Computed values

MoW3S8 [P-6m2], +0.75% shear strain between [1-100] and [0001] | GFN1-xTB (tight binding) | directional harmonic mean hole mass ⟨1/mh*⟩⁻¹: 0.703 mₑ | E_strain: 0.030 meV/atom | τ_shear: 0.081 GPa